Calculated properties

[transition-state theory on ωB97M(2)//PBE0-D3(BJ)] gas-phase reaction BiH2(OEt) → BiH2(OH) + C2H4 (remark: not checked against measurements): log10 of the high-pressure rate constant in s⁻¹ (200 °C) = -14.7, log10 of the high-pressure rate constant in s⁻¹ (300 °C) = -9.7, log10 of the high-pressure rate constant in s⁻¹ (400 °C) = -6.2